Relaxed structures from a DFT study of Ag on Ge's site at the perfect screw dislocation in Ge (Fd-3m)

They can include metastable forms and reference structures, such as a clean host or a free molecule. Learned potentials proposed many of the starting structures, and made any amorphous part.

The defect in the dipole's cell (AgGe575, charge -1), relaxed in r2SCAN:
576
Lattice="21.2816 -19.7002 2.0054 20.7081 19.7002 -2.014 0 0 16.0607" pbc="T T T"
Ge 30.161 10.255 -0.997
Ge 27.829 9.483 -0.77
Ge 13.864 6.9 -0.659
Ge 13.879 9.359 -0.724
Ge 25.518 6.196 -0.561
Ge 16.194 10.204 -0.582
Ge 23.175 10.288 -0.566
Ge 25.489 13.592 -0.607
Ge 18.552 6.138 -0.488
Ge 20.866 6.983 -0.477
Ge 20.857 9.444 -0.523
Ge 16.19 12.664 -0.55
Ge 23.168 12.75 -0.515
Ge 18.504 13.506 -0.473
Ge 18.584 3.68 -0.342
Ge 18.479 15.964 -0.338
Ge 20.784 16.82 -0.316
Ge 20.718 19.275 -0.06
Ge 16.448 0.379 -0.032
Ge 40.812 0.405 0
Ge 14.19 -0.477 0.051
Ge 5.835 0.478 0.083
Ge 30.067 0.551 0.287
Ge 25.751 -3.665 0.412
Ge 14.118 -2.942 0.378
Ge 5.708 2.929 0.375
Ge 36.071 3.624 0.399
Ge 33.756 2.758 0.522
Ge 28.069 -2.817 0.557
Ge 8.043 3.675 0.628
Ge 11.837 -3.875 0.671
Ge 8.036 6.154 0.736
Ge 11.831 -6.296 0.753
Ge 30.465 -6.971 0.871
Ge 31.345 6.971 0.878
Ge 10.366 9.42 1.009
Ge 31.353 9.433 0.954
Ge 9.474 -6.984 1.087
Ge 10.354 6.953 1.092
Ge 32.779 -6.17 1.23
Ge 28.992 6.28 1.215
Ge 12.702 10.191 1.236
Ge 32.776 -3.69 1.333
Ge 28.983 3.859 1.294
Ge 26.673 10.292 1.291
Ge 26.676 12.761 1.348
Ge 7.066 -2.771 1.439
Ge 12.751 2.797 1.405
Ge 15.049 6.105 1.399
Ge 17.365 9.4 1.443
Ge 24.348 9.474 1.425
Ge 15.015 13.48 1.445
Ge 22.04 6.168 1.538
Ge 17.369 6.94 1.493
Ge 24.354 7.014 1.457
Ge 19.68 10.244 1.485
Ge 19.67 12.703 1.529
Ge 21.984 13.547 1.518
Ge 4.751 -3.639 1.561
Ge 35.108 -2.94 1.587
Ge 26.705 2.921 1.587
Ge 15.07 3.643 1.552
Ge 10.754 -0.567 1.677
Ge 19.759 2.856 1.702
Ge 22.064 3.708 1.678
Ge 21.951 16.006 1.662
Ge 34.983 -0.491 1.876
Ge 26.631 0.456 1.91
Ge 17.54 -0.455 2.038
Ge 24.374 -0.4 1.994
Ge 2.292 0.433 1.978
Ge 12.972 0.368 1.966
Ge 19.841 0.402 1.983
Ge 37.301 0.373 1.982
Ge 6.971 -0.335 2.114
Ge 20.04 -16.84 2.272
Ge 22.348 -15.99 2.287
Ge 22.236 -3.703 2.306
Ge 17.599 -2.912 2.285
Ge 24.541 -2.846 2.35
Ge 22.32 -13.534 2.423
Ge 19.957 -7.006 2.443
Ge 15.293 -3.761 2.388
Ge 37.254 2.821 2.355
Ge 4.533 3.754 2.387
Ge 17.657 -12.77 2.478
Ge 24.631 -12.68 2.509
Ge 17.648 -10.307 2.531
Ge 24.638 -10.218 2.547
Ge 19.964 -9.464 2.451
Ge 15.312 -6.22 2.534
Ge 22.273 -6.161 2.454
Ge 15.334 -13.607 2.57
Ge 26.957 -6.921 2.624
Ge 10.627 -2.892 2.618
Ge 12.981 -9.5 2.741
Ge 26.957 -9.38 2.685
Ge 12.995 -7.049 2.748
Ge 29.31 -3.654 2.695
Ge 32.541 3.639 2.66
Ge 29.295 -6.128 2.815
Ge 9.196 3.011 2.764
Ge 32.538 6.109 2.803
Ge 30.095 0.595 2.929
Ge 9.102 0.6 3.048
Ge 30.178 10.266 3.023
Ge 33.984 -7.056 3.234
Ge 8.302 -6.127 3.166
Ge 30.192 3.004 3.215
Ge 11.545 6.115 3.172
Ge 8.316 -3.652 3.284
Ge 11.55 3.643 3.315
Ge 27.843 7.022 3.288
Ge 13.865 9.398 3.3
Ge 27.846 9.482 3.275
Ge 31.62 -2.895 3.362
Ge 13.87 6.931 3.365
Ge 16.191 10.213 3.434
Ge 23.171 10.278 3.448
Ge 25.485 13.58 3.396
Ge 18.545 6.129 3.526
Ge 25.521 6.203 3.461
Ge 20.861 6.975 3.534
Ge 20.854 9.435 3.49
Ge 16.182 12.672 3.466
Ge 23.166 12.739 3.497
Ge 18.497 13.516 3.545
Ge 36.282 -3.763 3.59
Ge 3.545 -2.834 3.63
Ge 16.262 2.814 3.619
Ge 25.539 3.746 3.589
Ge 38.589 -2.916 3.692
Ge 23.235 2.893 3.707
Ge 18.574 3.668 3.67
Ge 18.471 15.977 3.683
Ge 20.776 16.828 3.706
Ge 38.532 -0.46 3.932
Ge 27.967 -0.343 3.862
Ge 3.377 -0.388 3.982
Ge 21.004 -0.423 4.021
Ge 16.311 0.367 3.993
Ge 23.287 0.439 3.99
Ge 33.963 0.367 4.012
Ge 40.833 0.397 3.983
Ge 20.691 19.284 3.985
Ge 13.992 -0.495 4.101
Ge 5.634 0.467 4.064
Ge 23.517 -16.816 4.269
Ge 18.859 -16.029 4.314
Ge 18.771 -3.745 4.307
Ge 21.072 -2.878 4.282
Ge 31.748 -0.57 4.302
Ge 21.155 -12.724 4.435
Ge 21.14 -10.262 4.429
Ge 25.745 -3.642 4.425
Ge 14.119 -2.944 4.394
Ge 5.703 2.932 4.389
Ge 36.06 3.638 4.428
Ge 18.835 -13.568 4.465
Ge 25.782 -13.486 4.537
Ge 23.463 -9.424 4.541
Ge 16.494 -7.044 4.528
Ge 23.455 -6.959 4.49
Ge 18.814 -6.208 4.461
Ge 28.06 -2.777 4.542
Ge 14.157 -12.792 4.625
Ge 16.483 -9.505 4.56
Ge 25.774 -6.11 4.585
Ge 11.784 -3.691 4.647
Ge 33.744 2.796 4.569
Ge 28.114 -12.681 4.699
Ge 14.162 -10.336 4.697
Ge 28.138 -10.224 4.707
Ge 7.984 3.866 4.684
Ge 11.789 -6.171 4.756
Ge 7.991 6.287 4.766
Ge 30.47 -6.986 4.892
Ge 31.356 6.952 4.884
Ge 30.466 -9.447 4.964
Ge 10.365 9.43 5.029
Ge 31.362 9.419 4.966
Ge 9.471 -6.967 5.113
Ge 10.35 6.969 5.101
Ge 32.823 -6.302 5.228
Ge 29.041 6.153 5.244
Ge 32.828 -3.884 5.306
Ge 29.042 3.674 5.349
Ge 12.694 10.21 5.285
Ge 26.659 10.316 5.301
Ge 7.075 -2.812 5.42
Ge 15.048 6.089 5.412
Ge 24.344 9.473 5.44
Ge 26.66 12.773 5.367
Ge 12.762 2.758 5.452
Ge 17.368 6.935 5.509
Ge 24.346 7.012 5.474
Ge 17.363 9.398 5.456
Ge 19.681 10.242 5.498
Ge 19.675 12.703 5.539
Ge 15.017 13.483 5.472
Ge 21.991 13.551 5.529
Ge 4.757 -3.658 5.562
Ge 35.104 -2.953 5.598
Ge 26.709 2.925 5.601
Ge 15.079 3.621 5.571
Ge 22.032 6.171 5.552
Ge 9.07 0.554 5.69
Ge 19.753 2.855 5.713
Ge 22.058 3.712 5.689
Ge 21.962 16.013 5.672
Ge 35.174 -0.495 5.923
Ge 26.832 0.479 5.888
Ge 17.54 -0.469 6.004
Ge 6.853 -0.382 5.977
Ge 24.514 -0.388 6.001
Ge 37.427 0.35 6.002
Ge 2.281 0.448 6.049
Ge 19.82 0.398 5.972
Ge 12.855 0.322 6.129
Ge 20.039 -16.852 6.282
Ge 22.343 -15.993 6.29
Ge 22.251 -3.694 6.322
Ge 17.599 -2.928 6.291
Ge 20.037 -9.545 6.449
Ge 15.292 -3.773 6.406
Ge 24.563 -2.832 6.377
Ge 37.244 2.783 6.363
Ge 4.529 3.758 6.396
Ge 22.289 -13.529 6.463
Ge 17.645 -12.765 6.496
Ge 24.604 -12.657 6.538
Ge 17.695 -10.302 6.541
Ge 19.993 -7.069 6.47
Ge 15.317 -6.232 6.54
Ge 22.29 -6.154 6.482
Ge 15.331 -13.601 6.593
Ge 24.625 -10.191 6.593
Ge 26.958 -6.946 6.633
Ge 9.196 2.879 6.629
Ge 12.989 -9.503 6.73
Ge 26.962 -9.414 6.686
Ge 12.991 -7.042 6.71
Ge 29.271 -3.657 6.682
Ge 32.511 3.643 6.709
Ge 29.279 -6.129 6.821
Ge 10.631 -3.022 6.78
Ge 32.527 6.117 6.83
Ge 31.716 -0.614 6.944
Ge 30.174 10.251 7.03
Ge 10.724 -0.612 7.062
Ge 8.282 -6.125 7.19
Ge 31.623 -3.024 7.228
Ge 11.524 6.11 7.178
Ge 33.977 -7.032 7.303
Ge 8.278 -3.655 7.331
Ge 11.509 3.636 7.297
Ge 27.834 7.03 7.252
Ge 13.873 9.361 7.307
Ge 27.839 9.481 7.258
Ge 30.204 2.887 7.378
Ge 13.864 6.902 7.372
Ge 16.19 10.205 7.448
Ge 25.488 13.594 7.422
Ge 18.553 6.137 7.542
Ge 25.521 6.195 7.469
Ge 20.858 9.443 7.507
Ge 23.175 10.287 7.463
Ge 16.189 12.666 7.482
Ge 23.168 12.75 7.514
Ge 36.279 -3.76 7.603
Ge 3.566 -2.834 7.632
Ge 16.281 2.821 7.644
Ge 25.534 3.738 7.609
Ge 20.867 6.982 7.552
Ge 18.504 13.508 7.558
Ge 38.583 -2.911 7.721
Ge 23.227 2.891 7.714
Ge 18.586 3.678 7.688
Ge 18.478 15.967 7.694
Ge 20.784 16.824 7.715
Ge 33.845 0.321 7.874
Ge 38.529 -0.457 8.002
Ge 3.516 -0.383 8
Ge 20.983 -0.43 8.011
Ge 27.863 -0.366 8.02
Ge 16.451 0.373 7.997
Ge 23.282 0.432 7.956
Ge 40.811 0.406 8.032
Ge 20.717 19.28 7.973
Ge 14.192 -0.481 8.08
Ge 5.835 0.482 8.111
Ge 23.503 -16.789 8.295
Ge 18.831 -16.075 8.323
Ge 18.772 -3.764 8.316
Ge 21.068 -2.886 8.293
Ge 30.076 0.567 8.318
Ge 21.023 -12.737 8.42
Ge 25.782 -3.625 8.443
Ge 14.123 -2.946 8.406
Ge 5.706 2.932 8.397
Ge 36.062 3.619 8.434
Ge 18.78 -13.635 8.479
Ge 25.789 -13.482 8.543
Ag 21.178 -10.274 8.52
Ge 16.49 -7.05 8.541
Ge 23.526 -6.908 8.502
Ge 18.817 -6.236 8.466
Ge 14.151 -12.776 8.647
Ge 16.518 -9.51 8.581
Ge 23.447 -9.326 8.557
Ge 25.819 -6.069 8.6
Ge 28.09 -2.784 8.594
Ge 33.751 2.754 8.558
Ge 14.177 -10.308 8.712
Ge 11.841 -3.879 8.7
Ge 8.041 3.679 8.657
Ge 28.108 -12.654 8.762
Ge 28.119 -10.199 8.758
Ge 11.835 -6.3 8.781
Ge 8.037 6.159 8.76
Ge 30.464 -6.968 8.903
Ge 31.35 6.971 8.91
Ge 30.46 -9.436 8.984
Ge 10.36 9.423 9.042
Ge 31.364 9.432 8.983
Ge 9.478 -6.987 9.116
Ge 10.354 6.955 9.121
Ge 28.995 6.281 9.247
Ge 32.778 -6.167 9.26
Ge 28.986 3.861 9.326
Ge 12.698 10.194 9.267
Ge 26.676 10.291 9.316
Ge 32.776 -3.686 9.364
Ge 12.751 2.796 9.434
Ge 15.05 6.105 9.428
Ge 26.677 12.761 9.376
Ge 7.066 -2.771 9.468
Ge 17.37 6.94 9.523
Ge 24.355 7.013 9.487
Ge 17.364 9.4 9.472
Ge 24.349 9.473 9.452
Ge 19.68 10.243 9.514
Ge 15.015 13.484 9.477
Ge 21.984 13.548 9.547
Ge 4.75 -3.636 9.589
Ge 35.109 -2.938 9.617
Ge 26.706 2.922 9.619
Ge 15.071 3.642 9.58
Ge 22.04 6.167 9.567
Ge 19.671 12.703 9.559
Ge 10.755 -0.568 9.704
Ge 19.76 2.854 9.732
Ge 22.066 3.706 9.708
Ge 21.951 16.006 9.692
Ge 34.983 -0.489 9.906
Ge 26.634 0.458 9.939
Ge 24.375 -0.398 10.026
Ge 12.973 0.367 9.994
Ge 19.843 0.398 10.012
Ge 37.301 0.375 10.014
Ge 2.286 0.452 10.006
Ge 17.545 -0.466 10.063
Ge 6.973 -0.334 10.14
Ge 20.033 -16.836 10.301
Ge 22.328 -15.95 10.31
Ge 22.238 -3.711 10.338
Ge 17.606 -2.928 10.306
Ge 22.275 -13.467 10.42
Ge 15.296 -3.767 10.415
Ge 24.543 -2.845 10.378
Ge 37.255 2.824 10.385
Ge 4.534 3.761 10.407
Ge 17.639 -12.764 10.51
Ge 24.602 -12.639 10.519
Ge 24.636 -10.17 10.541
Ge 19.975 -7.072 10.488
Ge 22.275 -6.17 10.473
Ge 15.326 -13.611 10.608
Ge 17.679 -10.299 10.6
Ge 20.013 -9.541 10.564
Ge 15.316 -6.226 10.556
Ge 10.629 -2.894 10.645
Ge 26.962 -9.367 10.733
Ge 26.973 -6.909 10.655
Ge 29.324 -3.645 10.726
Ge 32.539 3.641 10.693
Ge 12.995 -9.504 10.769
Ge 12.999 -7.052 10.775
Ge 9.197 3.011 10.79
Ge 32.538 6.11 10.84
Ge 29.306 -6.118 10.852
Ge 30.098 0.596 10.962
Ge 30.175 10.265 11.049
Ge 9.103 0.601 11.074
Ge 8.303 -6.129 11.194
Ge 30.191 3.005 11.25
Ge 11.546 6.114 11.199
Ge 33.983 -7.052 11.266
Ge 8.316 -3.653 11.312
Ge 11.55 3.643 11.344
Ge 27.842 7.022 11.318
Ge 13.866 9.398 11.328
Ge 27.844 9.482 11.303
Ge 31.628 -2.888 11.399
Ge 13.871 6.931 11.393
Ge 25.485 13.581 11.423
Ge 25.521 6.203 11.493
Ge 20.855 9.435 11.518
Ge 16.191 10.213 11.463
Ge 23.172 10.278 11.475
Ge 16.183 12.672 11.496
Ge 23.167 12.739 11.525
Ge 36.283 -3.757 11.621
Ge 16.263 2.812 11.646
Ge 25.538 3.745 11.621
Ge 18.545 6.128 11.555
Ge 20.861 6.975 11.563
Ge 18.497 13.516 11.575
Ge 38.59 -2.912 11.724
Ge 3.545 -2.83 11.655
Ge 23.234 2.894 11.739
Ge 18.574 3.667 11.699
Ge 18.471 15.976 11.714
Ge 20.777 16.827 11.736
Ge 27.968 -0.343 11.891
Ge 38.535 -0.453 11.964
Ge 3.378 -0.382 12.006
Ge 16.311 0.364 12.016
Ge 23.288 0.439 12.021
Ge 33.968 0.375 12.043
Ge 40.835 0.404 12.018
Ge 20.694 19.281 12.015
Ge 13.991 -0.495 12.13
Ge 21.005 -0.423 12.053
Ge 5.636 0.469 12.09
Ge 23.511 -16.788 12.292
Ge 18.859 -16.022 12.347
Ge 18.769 -3.738 12.337
Ge 21.073 -2.879 12.311
Ge 31.754 -0.564 12.336
Ge 14.118 -2.945 12.418
Ge 5.705 2.935 12.411
Ge 18.832 -13.561 12.489
Ge 25.785 -13.477 12.529
Ge 21.145 -12.7 12.48
Ge 23.456 -6.959 12.512
Ge 18.805 -6.2 12.469
Ge 25.746 -3.641 12.453
Ge 36.066 3.648 12.458
Ge 21.126 -10.238 12.59
Ge 16.46 -9.503 12.595
Ge 23.46 -9.423 12.562
Ge 16.488 -7.041 12.555
Ge 25.775 -6.108 12.612
Ge 28.061 -2.777 12.57
Ge 33.748 2.802 12.602
Ge 14.155 -12.788 12.661
Ge 28.116 -12.675 12.721
Ge 14.149 -10.333 12.745
Ge 28.148 -10.218 12.743
Ge 11.783 -3.691 12.676
Ge 7.987 3.865 12.71
Ge 11.787 -6.171 12.781
Ge 7.994 6.285 12.788
Ge 30.476 -6.984 12.926
Ge 31.349 6.953 12.916
Ge 30.473 -9.445 13.005
Ge 31.343 9.42 13.003
Ge 9.469 -6.968 13.142
Ge 10.353 6.968 13.129
Ge 10.377 9.428 13.061
Ge 32.828 -6.296 13.263
Ge 32.837 -3.875 13.341
Ge 29.036 6.152 13.277
Ge 12.702 10.21 13.317
Ge 26.657 10.317 13.33
Ge 7.076 -2.811 13.448
Ge 29.037 3.673 13.381
Ge 15.047 6.088 13.44
Ge 26.659 12.774 13.396
Ge 12.761 2.757 13.481
Ge 17.368 6.934 13.539
Ge 24.345 7.013 13.504
Ge 17.365 9.397 13.484
Ge 24.342 9.474 13.469
Ge 19.683 10.241 13.527
Ge 15.019 13.484 13.502
Ge 4.757 -3.657 13.588
Ge 35.114 -2.938 13.633
Ge 26.706 2.921 13.635
Ge 15.078 3.619 13.599
Ge 22.031 6.172 13.582
Ge 19.675 12.702 13.569
Ge 21.992 13.55 13.559
Ge 9.071 0.553 13.717
Ge 19.751 2.857 13.743
Ge 22.056 3.713 13.72
Ge 21.963 16.01 13.701
Ge 26.832 0.472 13.921
Ge 17.535 -0.458 14.032
Ge 35.187 -0.474 13.956
Ge 6.853 -0.38 14.006
Ge 24.513 -0.391 14.034
Ge 19.818 0.401 14.001
Ge 37.444 0.378 14.036
Ge 2.288 0.436 14.08
Ge 12.854 0.322 14.159
Ge 20.045 -16.842 14.311
Ge 22.351 -15.991 14.332
Ge 17.588 -2.913 14.317
Ge 15.284 -3.765 14.435
Ge 22.249 -3.692 14.355
Ge 24.56 -2.837 14.405
Ge 37.278 2.822 14.39
Ge 4.539 3.746 14.427
Ge 22.323 -13.533 14.466
Ge 17.658 -12.753 14.525
Ge 19.963 -6.995 14.499
Ge 22.281 -6.153 14.497
Ge 15.338 -13.592 14.628
Ge 24.637 -12.684 14.551
Ge 17.649 -10.292 14.584
Ge 24.637 -10.224 14.584
Ge 19.968 -9.451 14.576
Ge 15.306 -6.225 14.563
Ge 26.965 -9.417 14.724
Ge 12.981 -7.039 14.741
Ge 26.953 -6.95 14.659
Ge 29.272 -3.661 14.707
Ge 9.197 2.878 14.657
Ge 32.505 3.639 14.739
Ge 12.961 -9.499 14.762
Ge 10.629 -3.021 14.809
Ge 29.276 -6.133 14.853
Ge 32.52 6.114 14.861
Ge 31.72 -0.614 14.976
Ge 10.723 -0.611 15.093
Ge 8.28 -6.124 15.22
Ge 11.523 6.107 15.208
Ge 33.981 -7.033 15.334
Ge 31.623 -3.024 15.261
Ge 11.509 3.634 15.328
Ge 27.829 7.032 15.283
Ge 8.276 -3.654 15.361
Ge 30.195 2.877 15.409
Ge 36.282 -3.759 15.635
Ge 25.531 3.738 15.639
Ge 3.569 -2.842 15.662
Ge 16.279 2.825 15.674
Ge 23.225 2.892 15.744
Ge 38.584 -2.91 15.75
Ge 33.849 0.324 15.907
Ge 38.531 -0.457 16.033
Ge 3.521 -0.395 16.03
Ge 20.98 -0.424 16.041
Ge 23.281 0.435 15.986
Ge 27.851 -0.388 16.056
Ge 23.516 -16.808 16.324
Ge 18.756 -3.725 16.349
Ge 21.065 -2.878 16.322
Ge 18.873 -16.02 16.357
Ge 18.84 -13.562 16.503
Ge 21.156 -12.722 16.485
Ge 21.149 -10.265 16.542
Ge 23.453 -6.961 16.532
Ge 18.785 -6.182 16.491
Ge 25.805 -13.495 16.572
Ge 16.467 -9.496 16.605
Ge 23.466 -9.422 16.58
Ge 16.471 -7.034 16.571
Ge 25.774 -6.128 16.626
Ge 14.145 -12.776 16.677
Ge 14.14 -10.307 16.742
Ge 28.119 -12.662 16.791
Ge 28.131 -10.208 16.785
Ge 30.469 -9.439 17.012
